Simulation summary

formula	symmetry	system	functional	remark	result
WMo2Cr	F-43m	-	DFT-PBEsol	-	calculated bandgap 0.00 eV
monoclinic BaSrCa2Au4In4	C2/m, No. 12	-	MACE-MPA-0 (machine-learned potential)	-	polycrystalline shear modulus in the Voigt-Reuss-Hill approximation 18.18 GPa; isotropic Young's modulus in the Voigt–Reuss–Hill (VRH) scheme 47.15 GPa; Γ-point frequency of the computational cell's topmost phonon branch 169.6 cm⁻¹; ΔE_mix vs. P-3m1 SrCaAu2In2 and P-3m1 BaCaAu2In2 3.439 meV/atom; Poisson's ratio (Hill) 0.297; longitudinal acoustic velocity (polycrystalline average) 2.830 km s⁻¹
trigonal Hf6CN	P-31c, No. 163	-	SevenNet-0 (machine-learned potential)	-	C44 42.28 GPa; Poisson's ratio (Hill) 0.377
monoclinic BaScAuSe3	P2_1/m, No. 11	neutral gold-on-scandium antisite defect (Au_Sc), 24-atom simulation cell	DFT-r2SCAN	-	average outward displacement of the defect's nearest neighbors 0.015 Å; maximum host-atom displacement Δr_max 0.396 Å
TiTa3V8	P3m1	neutral Ta vacancy (next to 1 Ta, 3 Ti and 12 V), 36-atom cell	DFT-HSE06	-	D(E) averaged from about 0.4 eV below to about 0.4 eV above E_F 0.763 states/eV per atom
monoclinic Sr3Cd2P4	C2/m, No. 12	carbon on the phosphorus site (C_P) (8-fold site), 1 out of 16	r²SCAN+D3(BJ)-ATM	doubtful: it includes the strain energy of another functional's geometry	substitutional energy 3.70 eV
trigonal La5LuO9	P3m1, No. 156	neutral oxygen vacancy (V_O) (site 7 of 9), 45-atom simulation cell, with respect to the elemental phases	DFT-PBEsol	-	E_form 6.51 eV
monoclinic TlTe	C2/c, No. 15	-	MS-PBEl	doubtful	D(E) averaged from about 0.4 eV below to about 0.4 eV above E_F 0.314 states/eV per atom